Calculated properties

[LDA (VWN)] Cu, (110) surface plane, 5.0-Å-thick slab (remark: doubtful): density of states within about 0.2 eV of the Fermi energy = 0.357 states/eV per atom
[PBEsol] PdNiSi₄ (#166), neutral Ni-on-Si antisite defect (Ni_Si) (10-fold site), 24 atoms per supercell, pure elements as reference: E_form = -0.57 eV
[PBEsol] Zr2Ta3 (R-3m): density of states within about 0.4 eV of the Fermi energy = 1.523 states/eV per atom
[TPSS] Cr₃Ga (#223), Ge dopant on a Ga site (Ge_Ga), 1 in every 8 substituted (remark: doubtful: it includes the strain energy of another functional's geometry): substitution energy E_sub = -0.37 eV
[r2SCAN] In₃AlGa₂P₆ (#157), neutral P-on-Ga antisite defect (P_Ga), 36-atom supercell: average outward displacement of the defect's nearest neighbors = 0.035 Å, maximum host-atom displacement Δr_max = 0.162 Å
[PBE] HfZrGe2O8 (I-4): electron band mass = 0.83 m₀
[PBEsol] CsTlP₂S₆ (#44), (100) surface plane, 7.1-Å-thick slab: surface energy per unit area = 0.09 J/m²
[PBE+D3(BJ)] HfTiZrSe4Te2 (Cm): E_form = -1.09 eV atom⁻¹
[r2SCAN] ZrTi₃NbN₅ (#107), S dopant on a N site (S_N) (next to 1 Nb and 5 Ti), x_S = 10%: a-axis lattice constant = 3.068 Å, unit-cell edge length c = 24.65 Å, average distance from the impurity site to the 6 nearest atoms = 2.578 Å, lattice volume change on a per-atom basis = 11.72 %
[PBEsol] CoNiAl₂ (#123), (110) surface plane, 6.1-Å-thick slab: density of states within about 0.2 eV of the Fermi energy = 0.608 states/eV per atom, spin polarization near the Fermi level = 1.69 %, largest local magnetic moment (spin contribution) = 0.207 Bohr magnetons
[LDA] ordered GeS₀.₄Te₀.₆ (#8), neutral vacancy on the Te sublattice (V_Te) (site 1 of 3), 30 atoms per supercell, pure elements as reference (remark: doubtful: it includes the strain energy of another functional's geometry): E_form = 2.50 eV
[PBE] Pb₂ZrTiO₆ (#87): D_calc = 8.030 g/cm³, nearest-neighbor distance averaged over all atoms = 2.136 Å, a-axis lattice constant = 5.726 Å, unit-cell edge length c = 8.194 Å, average distance d_avg from Pb to the 12 nearest atoms = 2.880 Å
[r2SCAN] MgGeP2 (Pna21), Al substituting for Ge, 1 in 8: substitution energy E_sub = -0.15 eV
[HSEsol] rutile TiO₂, (100) surface plane, 11.5-Å-thick slab: calculated E_g^dir = 3.615 eV; vs measured: bulk TiO2 (rutile, P42/mnm): smallest direct gap 3.2 eV
[LDA] Mo₃Ag (#10): density of states within about 0.4 eV of the Fermi energy = 0.785 states/eV per atom
[vdW-DF-cx] ordered Sb₂Se₁.₅Te₁.₅ (#6), neutral Se-on-Sb antisite defect (Se_Sb) (next to 4 Se and 2 Te), 40 atoms per supercell, pure elements as reference (remark: doubtful: it includes the strain energy of another functional's geometry): E_form = 1.09 eV